Simulation summary

formula	method	remark	result
a single Ta adatom on Al(111)	r2SCAN+rVV10	this method missed its lab check on barriers	lowest hopping diffusion barrier 0.138 eV
Nb monomer on Ru(0001)	RPBE	the same calculation in r2SCAN+rVV10 missed its lab check on barriers	lowest hopping diffusion barrier 0.479 eV
Ir monomer on Ni(111)	r2SCAN+rVV10	this method missed its lab check on barriers	lowest hopping diffusion barrier 0.060 eV
Pt monomer on Cu(100)	PBEsol	the same calculation in r2SCAN+rVV10 missed its lab check on barriers	lowest hopping diffusion barrier 1.022 eV; activation energy for adatom exchange with a surface atom 0.798 eV
one adsorbed zinc atom on the (0001) surface of Zn	RPBE	the same calculation in r2SCAN+rVV10 missed its lab check on barriers	lowest hopping diffusion barrier 0.018 eV
Ti monomer on Ir(111)	r2SCAN+rVV10	this method missed its lab check on barriers	lowest hopping diffusion barrier 0.431 eV
single W adatom on W(110) with 25% of the surface-layer atoms replaced by Pd	r2SCAN+rVV10	not checked against measurements; the added element's arrangement is assumed	lowest hopping diffusion barrier 1.441 eV; activation energy for adatom exchange with a surface atom 0.982 eV
single Mo adatom on Mo(110) with 25% of the surface-layer atoms replaced by Ir	RPBE	not checked against measurements; the added element's arrangement is assumed	lowest hopping diffusion barrier 1.017 eV; activation energy for adatom exchange with a surface atom 1.686 eV